First-principles data

1. tetragonal MgMnCo₂ [P4/mmm]: PBEsol lowest optical phonon at the zone centre (negative if imaginary) 194.3 cm⁻¹
2. B1 gallium nitride, -2% (111) biaxial strain: LDA lowest optical phonon at the zone centre (negative if imaginary) 285.0 cm⁻¹
3. hexagonal Mo₂P₃ [P6̄m2], +0.75% (0001) biaxial strain: HSE06 lowest optical phonon at the zone centre (negative if imaginary) 150.1 cm⁻¹
4. rhombohedral BaTiO3 [R3m]: PBEsol lowest optical phonon at the zone centre (negative if imaginary) 164.0 cm⁻¹, mean electronic relative permittivity 6.008, long-wavelength refractive index (mean over directions) 2.451 [experimental value: BaTiO3 (P4mm): electronic permittivity 5.76 (square of refractive index), refractive index 2.365 (at 546 nm)]
5. hexagonal CsBeP [P6₃/mmc]: r2SCAN lowest optical phonon at the zone centre (negative if imaginary) 42.81 cm⁻¹, mean lattice thermal conductivity at 300 K 12.21 W/(m K), lattice thermal conductivity across the c axis at 300 K 16.04 W/(m K), mean lattice thermal conductivity at 300 K with a single isotope of each element 12.21 W/(m K)
6. PNbO4 [Cmcm]: PBEsol lowest optical phonon at the zone centre (negative if imaginary) -138.7 cm⁻¹, mean electronic relative permittivity 4.533, long-wavelength refractive index (mean over directions) 2.129
7. tetragonal hafnia, +1.5% [001] uniaxial strain: PBEsol lowest optical phonon at the zone centre (negative if imaginary) 78.31 cm⁻¹
8. triclinic VNIBr₃ [P1̄]: LDA lowest optical phonon at the zone centre (negative if imaginary) 40.20 cm⁻¹
9. trigonal Zn₃S₂Te [P3m1]: r2SCAN lowest optical phonon at the zone centre (negative if imaginary) 47.36 cm⁻¹, mean lattice thermal conductivity at 300 K 10.65 W/(m K), lattice thermal conductivity across the c axis at 300 K 11.25 W/(m K), lattice thermal conductivity along the c axis at 300 K 9.457 W/(m K), mean lattice thermal conductivity at 300 K with a single isotope of each element 11.09 W/(m K)
10. cubic platinum digermanide (PtGe₂) [Fm3̄m]: PBEsol lowest optical phonon at the zone centre (negative if imaginary) 165.4 cm⁻¹
11. palmierite-type strontium orthovanadate, -3% (101̄0) biaxial strain: PBEsol lowest optical phonon at the zone centre (negative if imaginary) -81.66 cm⁻¹, mean electronic relative permittivity 3.966, long-wavelength refractive index (mean over directions) 1.991
12. Rb3Ag3Sb2 [R-3m], on the lattice of Cs3Ag3Sb2: r2SCAN lowest optical phonon at the zone centre (negative if imaginary) 25.39 cm⁻¹, mean electronic relative permittivity 6.330, long-wavelength refractive index (mean over directions) 2.516
13. hexagonal RbAuS [P6̄m2]: MACE-MPA-0 (machine-learned potential) lowest optical phonon at the zone centre (negative if imaginary) 60.74 cm⁻¹
14. trigonal MgYAu₂Hg₂ [P3̄m1]: PBEsol lowest optical phonon at the zone centre (negative if imaginary) 39.71 cm⁻¹
15. rhombohedral SrIrGe₂ [R3̄m]: PBEsol lowest optical phonon at the zone centre (negative if imaginary) 66.63 cm⁻¹
16. tetragonal Pt₅Mg [P4/mmm]: HSE06 lowest optical phonon at the zone centre (negative if imaginary) 48.79 cm⁻¹
17. HfSn2O6 [P-31m]: rev-vdW-DF2 lowest optical phonon at the zone centre (negative if imaginary) 96.21 cm⁻¹
18. BaCaF2 [R-3m]: LDA lowest optical phonon at the zone centre (negative if imaginary) 108.5 cm⁻¹
19. hexagonal xenon (Xe) [P6₃/mmc], at a pressure of 3 GPa: r²SCAN+D3(BJ) lowest optical phonon at the zone centre (negative if imaginary) 39.33 cm⁻¹
20. SiSn [Amm2]: HSE06 lowest optical phonon at the zone centre (negative if imaginary) 31.78 cm⁻¹
21. tetragonal Al₄NP₂As [P4̄m2]: BEEF-vdW lowest optical phonon at the zone centre (negative if imaginary) 91.67 cm⁻¹
22. trigonal Ti₂S₂SeTe [P3m1]: rev-vdW-DF2 lowest optical phonon at the zone centre (negative if imaginary) 33.19 cm⁻¹
23. hexagonal Zr₂CuZn₆ [P6/mmm]: PET-OMAD-S (machine-learned potential) lowest optical phonon at the zone centre (negative if imaginary) 48.51 cm⁻¹
24. Mo2W7 [P-3m1]: EAM (force field) lowest optical phonon at the zone centre (negative if imaginary) 107.3 cm⁻¹